Computed values

compound	system	theory	remark	result
Hf(OEt)4 adsorbed on hydroxylated anatase TiO2(001), with 4.7 terminal OH per nm²	molecularly adsorbed at 0.39 per nm²	r2SCAN+rVV10	not checked against measurements; the real surface's reconstruction is left out; counts from the monomer, though the vapour can be largely dimers	E_ad (negative values indicate attraction to the surface) -3.01 eV
AlMe2(OiPr) adsorbed on aminated monoclinic HfO2(001), with 3.8 bridging NH2 and 3.8 bridging OH per nm²	molecularly adsorbed at 0.95 per nm²	RPBE-D3//r2SCAN+rVV10	not checked against measurements; counts from the monomer, though the vapour can be largely dimers; the surface is metastable, as it has a lower form	E_ad (negative values indicate attraction to the surface) -1.99 eV
Al(N(CH3)2)3 adsorbed on Al/Sc-terminated Al3Sc(111) precovered with 2.0 (MeCp) per nm²	2.03 nm² cell	RPBE//rev-vdW-DF2	the same calculation in rev-vdW-DF2 missed its lab check on clean surfaces; the surface itself rearranges	adsorption energy, with more negative values meaning stronger binding 1.02 eV; adsorption energy difference from the bare surface (positive if weaker) 1.34 eV
Me3SiCl on pristine ZrN(100)	molecularly adsorbed at 0.73 per nm²	rev-vdW-DF2	the same calculation in r2SCAN+rVV10 missed its lab check; the program warned about an electronic state; at best metastable, as a reacted form is lower in r2SCAN+rVV10	E_ad (negative values indicate attraction to the surface) -0.70 eV
O2* on Al/Cu-terminated η2-CuAl(001), Miller indices in the b < c < a setting	-	r2SCAN+rVV10//rev-vdW-DF2	the same calculation in rev-vdW-DF2 missed its lab check; some starts fell apart, so it may be short-lived	adsorption energy, with more negative values meaning stronger binding -3.30 eV; reaction energy of formation from gaseous H2O and gaseous H2 1.67 eV
CH3OH adsorbed on the Ir(111) surface precovered with 2.9 × 10^14 PF3/cm²	in-plane cell area 1.03 nm²	r2SCAN+rVV10//rev-vdW-DF2	the same calculation in rev-vdW-DF2 missed its lab check on clean surfaces	adsorption energy, with more negative values meaning stronger binding -0.92 eV; adsorption energy difference from the bare surface (positive if weaker) -0.02 eV
Ta(NtBu)(NEt2)3 adsorbed on bare GaN(10-10)	molecularly adsorbed at 0.55 per nm²	rev-vdW-DF2//r2SCAN+rVV10	not checked against measurements; partly dissociated, with a bond stretched by over 18%	E_ad (negative values indicate attraction to the surface) -3.02 eV
CoCl2 adsorbed on Co/Si-terminated CoSi(100) precovered with 5.1 I per nm²	1.17 nm² cell	optB88-vdW//rev-vdW-DF2	the same calculation in rev-vdW-DF2 missed its lab check on clean surfaces; the layer rearranges into a higher form than its reference, and a lower one may exist; the search may have missed a lower arrangement of the layer	adsorption energy, with more negative values meaning stronger binding -1.82 eV; adsorption energy difference from the bare surface (positive if weaker) 2.03 eV
Ru(C2H5)Cp(CO)2 adsorbed on Ru(10-15) precovered with 11.8 H per nm²	1.69 nm² cell	r2SCAN+rVV10//rev-vdW-DF2	the same calculation in rev-vdW-DF2 missed its lab check on clean surfaces	adsorption energy, with more negative values meaning stronger binding -2.59 eV
O3 on β-Si3N4(10-10) with surface coverages of 4.5 NH2/nm² and 4.5 NH/nm²	molecularly adsorbed at 0.76 per nm²	r2SCAN+rVV10	not checked against measurements; the gap nearly closes, so it's sensitive to the cell and method; at best metastable, as a reacted form is lower in r2SCAN+rVV10	E_ad (negative values indicate attraction to the surface) -0.75 eV
Mo(CO)6 adsorbed on Si(100)-(2×1), with one NH2 and one H on each dimer, and every NH2 on the same side of the row	coverage 0.85 per nm², intact	ωB97M-V//r2SCAN+rVV10	not checked against measurements	E_ad (negative values indicate attraction to the surface) -0.59 eV
Ti(NMe2)4 adsorbed on hydroxylated bixbyite In2O3(111), with 3.4 bridging OH per nm²	molecularly adsorbed at 0.56 per nm²	HSE06-D3//r2SCAN+rVV10	not checked against measurements; a bond of the surface opens	E_ad (negative values indicate attraction to the surface) -1.77 eV
atomic I adsorbed on Ru/Si-terminated CsCl-type RuSi(110) precovered with 2.1 tmm per nm²	0.97 nm² cell, tmm: trimethylenemethane	optB88-vdW//rev-vdW-DF2	the same calculation in rev-vdW-DF2 missed its lab check on clean surfaces	adsorption energy, with more negative values meaning stronger binding -2.83 eV; adsorption energy difference from the bare surface (positive if weaker) -0.16 eV
ClF3 adsorption complex on clean Pt(111)	molecularly adsorbed at 0.94 per nm²	r2SCAN+rVV10	this method missed its lab check; at best metastable, as a reacted form is lower in r2SCAN+rVV10	E_ad (negative values indicate attraction to the surface) -0.45 eV
Zn(C2H5)2 adsorbed on Mo(110) precovered with 2.9 (CH3)3CN per nm²	1.75 nm² cell	optB88-vdW//rev-vdW-DF2	the same calculation in rev-vdW-DF2 missed its lab check on clean surfaces; an adsorbed state may be short-lived; only a state on top of the layer, and a chemisorbed one may have been missed; it may split as it lands	adsorption energy, with more negative values meaning stronger binding -0.56 eV
Hf(NMe2)4 adsorbed on fluorinated hexagonal La2O3(0001), with 15.0 F per nm²	molecularly adsorbed at 0.83 per nm²	ωB97M-V//r2SCAN+rVV10	not checked against measurements; one of several forms of this termination; the surface is metastable, as it has a lower form	E_ad (negative values indicate attraction to the surface) -2.03 eV
CH3CHCH2* on Al-terminated D0₂₃ (tI16) ZrAl3(110)	-	r2SCAN+rVV10//rev-vdW-DF2	the same calculation in rev-vdW-DF2 missed its lab check	adsorption energy, with more negative values meaning stronger binding -0.96 eV; reaction energy of formation from gaseous CH4 and gaseous H2 2.21 eV
atomic Cl adsorbed on Ni/Si-terminated NiSi(111) precovered with 0.6 iPr-dad per nm²	1.54 nm² cell, iPr-dad: 1,4-diisopropyl-1,4-diazabutadiene	RPBE//rev-vdW-DF2	the same calculation in rev-vdW-DF2 missed its lab check on clean surfaces	adsorption energy, with more negative values meaning stronger binding -3.49 eV
atomic Cl adsorbed on Si-terminated Mo3Si(110) precovered with 11.8 N per nm²	1.35 nm² cell	RPBE//rev-vdW-DF2	the same calculation in rev-vdW-DF2 missed its lab check on clean surfaces; the surface itself rearranges; the layer rearranges into a higher form than its reference, and a lower one may exist; the layer has a lower arrangement that the search missed; may include a further rebuilding of the surface	adsorption energy, with more negative values meaning stronger binding -3.79 eV; adsorption energy difference from the bare surface (positive if weaker) -0.91 eV
Al(N(CH3)2)3 adsorbed on Al-terminated RuAl(100) precovered with 16.1 O per nm²	1.61 nm² cell	r2SCAN+rVV10//rev-vdW-DF2	the same calculation in rev-vdW-DF2 missed its lab check on clean surfaces; the surface itself rearranges; the layer rearranges into a lower form than its reference; may include a further rebuilding of the surface	adsorption energy, with more negative values meaning stronger binding -3.87 eV; adsorption energy difference from the bare surface (positive if weaker) -0.75 eV
SiH2I2 adsorbed on Cl-precovered (8.7 nm⁻²) Si-terminated NiSi2(111)	in-plane cell area 1.15 nm²	r2SCAN+rVV10//rev-vdW-DF2	the same calculation in rev-vdW-DF2 missed its lab check on clean surfaces; the surface itself rearranges	adsorption energy, with more negative values meaning stronger binding -0.38 eV; adsorption energy difference from the bare surface (positive if weaker) 0.16 eV
acetylacetone (enol) adsorbed on α-quartz SiO2(10-10) with 7.6 vicinal silanols per nm²	molecularly adsorbed at 0.76 per nm²	ωB97M-V//r2SCAN+rVV10	the same calculation in r2SCAN+rVV10 missed its lab check	E_ad (negative values indicate attraction to the surface) -0.83 eV
TaCl5 on an initially clean (10-10) surface of AlN	molecularly adsorbed at 1.08 per nm²	RPBE-D3//r2SCAN+rVV10	not checked against measurements; partly dissociated, with a bond stretched by over 18%; at best metastable, as a reacted form is lower in r2SCAN+rVV10	E_ad (negative values indicate attraction to the surface) -5.16 eV
CO on a GaAs(100)-(2×2) surface terminated by As-S heterodimers	molecularly adsorbed at 0.78 per nm²	HSE06-D3//r2SCAN+rVV10	not checked against measurements; a bond of the surface opens	E_ad (negative values indicate attraction to the surface) -0.23 eV
CO adsorption on the bare tetragonal-phase SrTiO3(001) slab, TiO2 termination	molecularly adsorbed at 0.83 per nm²	HSE06-D3//r2SCAN+rVV10	the gap nearly closes, so it's sensitive to the cell and method; the real surface's reconstruction is left out; a bond of the surface opens	E_ad (negative values indicate attraction to the surface) -0.80 eV
SiH2Cl2 on an initially clean (100) surface of NiO	molecularly adsorbed at 0.73 per nm²	r2SCAN+rVV10	not checked against measurements; no Hubbard U	E_ad (negative values indicate attraction to the surface) -1.68 eV
adsorbed Al(N(CH3)2)3 on the aluminum-terminated (100) surface of NiAl	-	optB88-vdW//rev-vdW-DF2	the same calculation in rev-vdW-DF2 missed its lab check	adsorption energy, with more negative values meaning stronger binding -3.52 eV; E_f (vs. Al(s), CH4(g), NH3(g), H2(g)) 1.11 eV
Si2H6* on Si-terminated tetragonal MoSi2(112) with Cl* preadsorbed at 4.8 nm⁻²	in-plane cell area 1.24 nm²	optB88-vdW//rev-vdW-DF2	the same calculation in rev-vdW-DF2 missed its lab check on clean surfaces	adsorption energy, with more negative values meaning stronger binding -0.45 eV; adsorption energy difference from the bare surface (positive if weaker) 0.02 eV
N adatom on clean Ag(111)	at an adsorbate coverage of 0.87 per square nanometre	RPBE	the same calculation in r2SCAN+rVV10 missed its lab check	E_ad (negative values indicate attraction to the surface) -1.87 eV; adsorption energy relative to ½ N2 3.19 eV
CO2 adsorbed on Ge(100)-(2×1), with one H on each dimer atom	coverage 0.78 per nm², intact	RPBE-D3//r2SCAN+rVV10	not checked against measurements	E_ad (negative values indicate attraction to the surface) -0.16 eV
SiH3N(CH3)2 adsorbed on Si-terminated tetragonal WSi2(112) precovered with 18.5 W per nm²	1.24 nm² cell	r2SCAN+rVV10//rev-vdW-DF2	the same calculation in rev-vdW-DF2 missed its lab check on clean surfaces; a pose with a barely broken bond is lower; an adsorbed state may be short-lived; it may split as it lands; the layer is metastable	adsorption energy, with more negative values meaning stronger binding -4.46 eV
Ti(N(CH3)2)4 adsorbed on Si-terminated C54-TiSi2(111) precovered with 3.9 N(CH3)2 per nm²	1.82 nm² cell	RPBE//rev-vdW-DF2	the same calculation in rev-vdW-DF2 missed its lab check on clean surfaces; the search may have missed a lower arrangement of the layer	adsorption energy, with more negative values meaning stronger binding 0.42 eV